compound & case & functional & remark & magnetic moment per atom [μB per atom] & lab value \\
\hline
defect chalcopyrite manganese thiogallate & (001) plane strained biaxially by +1.5% & GGA-PBEsol & - & 0.71 & - \\
Heusler TiCo$_{2}$Ge & (110) plane strained biaxially by +2% & HSE & doubtful & 0.50 & unstrained TiCo2Ge (Fm-3m): saturation moment per atom = 0.5 μB (low temperature compared to Tc, SQUID magnetometry) \\